RPBE-D3//r2SCAN+rVV10 run on hexafluorobutadiene adsorbed on bare α-quartz SiO2(0001), closed by siloxane bridges, coverage 0.70 per nm², intact (remark: not checked against measurements) finished: binding energy to the surface (negative if bound) = -0.28 eV